Computed values

* K4Cu2Te5 (space group Imm2): r²SCAN volume 33 Å³/atom
* TaTe3 (space group P21/m): r²SCAN+D4 volume 29 Å³/atom
* Be2AlCN (space group R3m): r²SCAN formation energy -0.8 eV/atom
* AgScS2 (space group P3m1): r²SCAN electronic permittivity by r2SCAN 7.41
* Na2AuAs (space group Cmcm): r²SCAN electronic permittivity 13.20
* Th2PtH4 (space group I4/mcm): r²SCAN computed band gap 0.0 eV
* CaGaBr (space group P-3m1): r²SCAN+rVV10 formation energy -1.4 eV/atom
* GeH3Cl (monochlorogermane) (space group Cmc21): r²SCAN+D4 magnetic moment 0.0 μB/atom
* MoAgZn6 (space group Fm-3m): r²SCAN magnetic moment 0.0 μB/atom
* AlSiTe3 (space group R-3): derived from G₀W₀@r²SCAN (with r²SCAN's spin-orbit coupling added) computed mismatch between 2.3 eV and the gap by G0W0 with spin-orbit coupling 0.31 eV
* KMn4As3 (space group P4/mmm): r²SCAN+rVV10 largest atomic moment 3.93 μB, magnetisation 0.00 T, lead of parallel spins over the best other order -388 meV per magnetic atom
* KBr2Cl (space group P2/m): r²SCAN, of the electrons alone, at long wavelengths birefringence 1.458, refractive index 2.086
* RbSb(BF4)F3 (space group P213), gap: HSE06, wavelength: 193, thickness: 500: r²SCAN computed Kane energy of the transition across the least direct gap 1.86 eV
* Na2PtH5 (space group P4/mmm): r²SCAN with the coupling to phonons Sommerfeld coefficient γ in r2SCAN 1.28 mJ/(mol K²)
* TlPO3 (space group P-421c): r²SCAN+rVV10 volume 16 Å³/atom
* TiAlB4 (space group Immm): r²SCAN density 3.85 g/cm³, energy above competing phases 57 meV/atom, cohesive energy 6.03 eV/atom, states at Fermi level 0.20 per eV per atom
* NaSrBN2 (space group Aem2): HSE computed band gap 3.5 eV
* LiSr2CuH6 (space group Fm-3m): r²SCAN+rVV10 formation energy -0.5 eV/atom
* brannerite-type CdV2O6 (space group C2/m): HSE computed least direct gap 3.68 eV
* ThNI (thorium nitride iodide) (space group P4/nmm): r²SCAN+rVV10, averaged at 300 K mean hole mass 1.24 mₑ
* Hg3Te2S (space group Imm2), temperature: 300, doping: 20: r²SCAN two-signed Seebeck coefficient at 300 K 0 μV/K
* YAl2 (space group Fd-3m): r²SCAN phonon-limited resistivity at 300 K along the best direction in r2SCAN 28.50 μΩ cm, ratio of the highest to the lowest resistivity by direction in r2SCAN 1, phonon-limited resistivity at 77 K by Ziman's formula in r2SCAN 3.22 μΩ cm, rise of the phonon-limited resistivity with temperature at 300 K 0.385 % per K, Drude lifetime of the electrons at 300 K in r2SCAN 12.4 fs, plasma energy in r2SCAN 3.72 eV
* K4SrU3O12 (space group Im-3m): r²SCAN, of the electrons alone, at long wavelengths birefringence 0.000, refractive index 2.015
* Mg3MoN4 (space group I-43m): r²SCAN density 4.62 g/cm³, cohesive energy 4.64 eV/atom